First-principles data

With hybrid DFT (HSE06), we obtain for a N–Cu defect pair ($\mathrm{N_{O}}$–$\mathrm{Cu_{i}}$) in low quartz (SiO$_2$) (charge -1, spin 1/2, about C1 symmetry, nucleus: Si with 4 O at 1.65 to 1.74 Å and 1 Cu at 2.31 Å, 2.31 Å from the atom with the most spin) (remark: this charge is never the stable one; the isotropic part lacks core polarization) a ²⁹Si isotropic hf coupling (A$_{xx}$ + A$_{yy}$ + A$_{zz}$)/3 of -388 MHz and an anisotropic part b of the silicon-29 hyperfine interaction (where A∥ = a + 2b) of -25.1 MHz.
Calculations on a freestanding 0.78 nm thick membrane with (001) surface orientation, made of MoSi$_2$ (space group I4/mmm) (6 atomic layers, both faces Si-terminated and cut 1.29 Å above the next Mo layer, with 9.7 O atoms/nm² adsorbed in an ordered layer on the top face, 300 K, current along [010]) with DFT (r2SCAN) (remark: not checked against measurements; partly reconstructed from the ideal cut) yield a conductance per unit width in the ballistic limit (Fermi energy shifted by -0.2 eV) of 4.24 G₀/nm, a conductance per unit width in the ballistic limit (Fermi energy shifted by -0.1 eV) of 3.55 G₀/nm, a conductance per unit width in the ballistic limit (Fermi energy shifted by +0.1 eV) of 3.09 G₀/nm and a conductance per unit width in the ballistic limit (Fermi energy shifted by +0.2 eV) of 3.93 G₀/nm.
Calculations on the gas-phase DEA reaction Si$_2$H$_3$ + e⁻ → SiHSiH + H⁻ (parent molecule: disilenyl radical) with PBE0-D3(BJ)//ωB97X-D3(BJ) (remark: not checked against measurements) yield a thermodynamic threshold (T = 0 K) of 1.56 eV.
With optB88-vdW on rev-vdW-DF2 geometries, we obtain for an ordered monolayer of the thiol C2H6S (R-SH → RS* + H*, R = ethyl, H* on a surface anion) on HfO$_2$(-111) (monoclinic, clean surface) (2.29 molecules per nm², 1 per cell) (remark: this kind of calculation missed its lab check; such changes were mostly too negative) a change in work function after coating, taken as the vacuum-level step with band bending neglected of -0.79 eV.